First-principles data

At the BEEF-vdW on rescaled rev-vdW-DF2 geometries level, substitutional Ag at the Sc site 4.9 Å below the Al/Sc-terminated Al3Sc(111) surface (remark: the same calculation in rev-vdW-DF2 missed its lab check on pure metals) shows a substitution energy (Ag taken from solid Ag, Sc returned to solid Sc) of 2.74 eV.

According to BEEF-vdW on rescaled rev-vdW-DF2 geometries, substitutional Hf at the Si site 4.4 Å below the Co/Si-terminated CoSi(100) surface (remark: the same calculation in rev-vdW-DF2 missed its lab check on pure metals; the clean slab may be magnetic) has a substitution energy (Hf taken from solid Hf, Si returned to solid Si) of 1.09 eV.

At the RPBE on rescaled rev-vdW-DF2 geometries level, substitutional Ir at the Si site 2.5 Å below the Ni/Si-terminated NiSi(111) surface (lattice constants ordered b < a < c, iridium displaced from the site upon relaxation) (remark: the same calculation in rev-vdW-DF2 missed its lab check on pure metals; a whole plane shifted sideways, so it may depend on the slab's size) shows a substitution energy (Ir taken from solid Ir, Si returned to solid Si) of 1.05 eV and a segregation energy (from the like site 4.9 Å deep, negative if this site is favored) of -0.85 eV.

At the rev-vdW-DF2 level, Si in place of one Rh atom 1.8 Å below the Rh(100) surface (remark: this method missed its lab check on pure metals) shows a substitution energy (Si taken from solid Si, Rh returned to solid Rh) of -1.40 eV and a segregation energy (from the like site 3.7 Å deep, negative if this site is favored) of -0.31 eV.

According to RPBE on rescaled rev-vdW-DF2 geometries, W in place of one Si atom 5.1 Å below the Si-terminated C49-TiSi2(021) surface (axes a < c < b) (remark: the same calculation in rev-vdW-DF2 missed its lab check on pure metals; the real surface would probably be partly covered by its own adatoms) has a substitution energy (W taken from solid W, Si returned to solid Si) of 2.48 eV.

At the BEEF-vdW on rescaled rev-vdW-DF2 geometries level, Br in place of one Zr atom 4.6 Å below the Si-terminated ZrSi2(021) surface (axes c < a < b, Br relaxes off the site) (remark: the same calculation in rev-vdW-DF2 missed its lab check on pure metals; a host atom moved far off its site) shows a substitution energy (Br taken from gaseous HBr minus ½ H2, Zr returned to solid Zr) of 5.65 eV.

At the r2SCAN level, substitutional boron on an tungsten site in a-W2N (sample mean, one value per site) (remark: not checked against measurements; a learned potential made the glass) shows a substitution energy (against bulk B and bulk W) of 0.30 eV.

According to BEEF-vdW on rescaled rev-vdW-DF2 geometries, the ScSi(010) slab with one Al atom substituted at the Si site 5.4 Å below its Sc-terminated surface (axes c < a < b) (remark: the same calculation in rev-vdW-DF2 missed its lab check on pure metals; run without spin, though it may be magnetic) has a substitution energy (Al taken from solid Al, Si returned to solid Si) of 0.87 eV.

According to BEEF-vdW on rescaled rev-vdW-DF2 geometries, Mg in place of one Si atom in the top plane of the Si-terminated tetragonal MoSi2(112) surface (remark: the same calculation in rev-vdW-DF2 missed its lab check on pure metals) has a substitution energy (Mg taken from solid Mg, Si returned to solid Si) of -0.27 eV and a segregation energy (from the like site 4.4 Å deep, negative if this site is favored) of -1.75 eV.

At the rev-vdW-DF2 level, In in place of one Al atom in the top plane of the Al-terminated θ-CuAl2(001) surface (remark: this method missed its lab check on pure metals) shows a substitution energy (In taken from gaseous InH3 minus 3/2 H2, Al returned to solid Al) of -2.19 eV and a segregation energy (from the like site 4.7 Å deep, negative if this site is favored) of -0.74 eV.

At the rev-vdW-DF2 level, Al_Mo in Mo(100) (site depth 1.4 Å) (remark: this method missed its lab check on pure metals) shows a substitution energy (Al taken from solid Al, Mo returned to solid Mo) of 0.21 eV and a segregation energy (from the like site 4.6 Å deep, negative if this site is favored) of 0.30 eV.

At the rev-vdW-DF2 level, In in place of one Ir atom 1.8 Å below the Ir(100) surface (remark: this method missed its lab check on pure metals; the real surface reconstructs, unlike this one) shows a substitution energy (In taken from gaseous InH3 minus 3/2 H2, Ir returned to solid Ir) of -1.29 eV and a segregation energy (from the like site 3.8 Å deep, negative if this site is favored) of 0.14 eV.

According to rev-vdW-DF2, the CoSi2(111) slab with one W atom substituted at the Co site 0.7 Å below its Si-terminated surface (remark: this method missed its lab check on pure metals; the thin clean slab is slightly more stable with its upper planes slid) has a substitution energy (W taken from solid W, Co returned to ferromagnetic solid Co) of 2.06 eV and a segregation energy (from the like site 3.8 Å deep, negative if this site is favored) of -0.57 eV.

According to RPBE on rescaled rev-vdW-DF2 geometries, Ru_W in W(100) (site depth 1.5 Å) (remark: the same calculation in rev-vdW-DF2 missed its lab check on pure metals) has a substitution energy (Ru taken from solid Ru, W returned to solid W) of 0.57 eV and a segregation energy (from the like site 4.6 Å deep, negative if this site is favored) of 0.01 eV.

At the BEEF-vdW on rescaled rev-vdW-DF2 geometries level, Ta_Ru in Ru(10-10) (site depth 3.0 Å) (remark: the same calculation in rev-vdW-DF2 missed its lab check on pure metals) shows a substitution energy (Ta taken from solid Ta, Ru returned to solid Ru) of -1.01 eV and a segregation energy (from the like site 4.6 Å deep, negative if this site is favored) of -0.23 eV.

According to RPBE on rescaled rev-vdW-DF2 geometries, Ta_Si in WSi2(112) (tetragonal phase, Si termination, depth 0.5 Å) (remark: the same calculation in rev-vdW-DF2 missed its lab check on pure metals) has a substitution energy (Ta taken from solid Ta, Si returned to solid Si) of 1.16 eV and a segregation energy (from the like site 4.4 Å deep, negative if this site is favored) of -0.36 eV.

According to rev-vdW-DF2, Mg in place of one Al atom in the top plane of the Al(111) surface (remark: this method missed its lab check on pure metals) has a substitution energy (Mg taken from solid Mg, Al returned to solid Al) of -0.23 eV and a segregation energy (from the like site 4.7 Å deep, negative if this site is favored) of -0.29 eV.

At the rev-vdW-DF2 level, substitutional S on one Al site 1.1 Å below the Al-terminated Al3Ti(110) surface (remark: this method missed its lab check on pure metals) shows a substitution energy (S taken from gaseous H2S minus H2, Al returned to solid Al) of -0.53 eV and a segregation energy (from the like site 4.0 Å deep, negative if this site is favored) of 0.13 eV.

According to RPBE on rescaled rev-vdW-DF2 geometries, In in place of one Ni atom 4.4 Å below the Ni-terminated δ-Ni2Si(100) surface (axes b < a < c) (remark: the same calculation in rev-vdW-DF2 missed its lab check on pure metals; the clean slab may be magnetic) has a substitution energy (In taken from gaseous InH3 minus 3/2 H2, Ni returned to ferromagnetic solid Ni) of 0.87 eV.

According to BEEF-vdW on rescaled rev-vdW-DF2 geometries, the IrSi(011) slab with one As atom substituted at the Ir site 0.8 Å below its Si-terminated surface (lattice constants ordered b < a < c, arsenic displaced from the site upon relaxation) (remark: the same calculation in rev-vdW-DF2 missed its lab check on pure metals; metastable, as the impurity lies lower away from the site) has a substitution energy (As taken from gaseous AsH3 minus 3/2 H2, Ir returned to solid Ir) of 0.37 eV.

At the RPBE on rescaled rev-vdW-DF2 geometries level, a substitutional Ru atom in the top layer of Ti(0001) (remark: the same calculation in rev-vdW-DF2 missed its lab check on pure metals; magnetic, but relaxed without spin) shows a substitution energy (Ru taken from solid Ru, Ti returned to solid Ti) of -0.96 eV and a segregation energy (from the like site 4.5 Å deep, negative if this site is favored) of -0.52 eV.

At the RPBE on rescaled rev-vdW-DF2 geometries level, substitutional I at a site 4.5 Å below the Pd(111) surface (remark: the same calculation in rev-vdW-DF2 missed its lab check on pure metals) shows a substitution energy (I taken from gaseous HI minus ½ H2, Pd returned to solid Pd) of 0.83 eV.

At the RPBE on rescaled rev-vdW-DF2 geometries level, Mg in place of one Si atom in the top plane of the Si-terminated NbSi2(10-12) surface (remark: the same calculation in rev-vdW-DF2 missed its lab check on pure metals) shows a substitution energy (Mg taken from solid Mg, Si returned to solid Si) of 1.08 eV and a segregation energy (from the like site 4.1 Å deep, negative if this site is favored) of -0.54 eV.

According to RPBE on rescaled rev-vdW-DF2 geometries, one silver atom replacing a host atom 1.9 Å beneath the (0001) face of ferromagnetic cobalt (remark: the same calculation in rev-vdW-DF2 missed its lab check on pure metals) has a substitution energy (Ag taken from solid Ag, Co returned to ferromagnetic solid Co) of 1.73 eV and a segregation energy (from the like site 4.0 Å deep, negative if this site is favored) of 0.14 eV.

According to RPBE on rescaled rev-vdW-DF2 geometries, Sn occupying a single Al vacancy 5.5 Å below the γ-TiAl(110) surface with Al termination (4-atom cell indexing) (remark: the same calculation in rev-vdW-DF2 missed its lab check on pure metals) has a substitution energy (Sn taken from solid α-Sn, Al returned to solid Al) of 0.41 eV.

According to RPBE on r2SCAN geometries, substitutional molybdenum on an zirconium site in a-Cu50Zr50 (sample mean, one value per site) (remark: not checked against measurements; a learned potential made the glass; only 1 site gave a value) has a substitution energy (against bulk Mo and bulk Zr) of 1.00 eV.

According to RPBE on rescaled rev-vdW-DF2 geometries, substitutional Si at the Ni site 0.2 Å below the Al/Ni-terminated NiAl(110) surface (remark: the same calculation in rev-vdW-DF2 missed its lab check on pure metals) has a substitution energy (Si taken from solid Si, Ni returned to ferromagnetic solid Ni) of 0.81 eV and a segregation energy (from the like site 4.2 Å deep, negative if this site is favored) of -1.25 eV.

At the rev-vdW-DF2 level, As in place of one Co atom 0.2 Å below the Al/Co-terminated CoAl(110) surface (As relaxes off the site) (remark: this method missed its lab check on pure metals) shows a substitution energy (As taken from gaseous AsH3 minus 3/2 H2, Co returned to ferromagnetic solid Co) of -0.99 eV and a segregation energy (from the like site 4.1 Å deep, negative if this site is favored) of -3.21 eV.

According to BEEF-vdW on rescaled rev-vdW-DF2 geometries, Cl in place of one Si atom 2.6 Å below the Si/Ti-terminated Ti5Si3(0001) surface (remark: the same calculation in rev-vdW-DF2 missed its lab check on pure metals) has a substitution energy (Cl taken from gaseous HCl minus ½ H2, Si returned to solid Si) of 2.40 eV and a segregation energy (from the like site 5.1 Å deep, negative if this site is favored) of -0.04 eV.

According to rev-vdW-DF2, substitutional Ru on one Si site 0.4 Å below the Si-terminated TaSi2(10-12) surface (remark: this method missed its lab check on pure metals) has a substitution energy (Ru taken from solid Ru, Si returned to solid Si) of 1.50 eV and a segregation energy (from the like site 4.2 Å deep, negative if this site is favored) of -0.16 eV.

At the RPBE on rescaled rev-vdW-DF2 geometries level, B in place of one Si atom 5.0 Å below the Si/Ti-terminated TiSi(210) surface (axes b < c < a) (remark: the same calculation in rev-vdW-DF2 missed its lab check on pure metals) shows a substitution energy (B taken from gaseous BH3 minus 3/2 H2, Si returned to solid Si) of -0.31 eV.

According to rev-vdW-DF2, the CsCl-type RuSi(110) slab with one S-for-Ru substitution 2.2 Å below its Ru/Si-terminated surface (remark: this method missed its lab check on pure metals; metastable, as the impurity lies over 1 eV lower away from the site) has a substitution energy (S taken from gaseous H2S minus H2, Ru returned to solid Ru) of 3.59 eV and a segregation energy (from the like site 4.2 Å deep, negative if this site is favored) of -0.32 eV.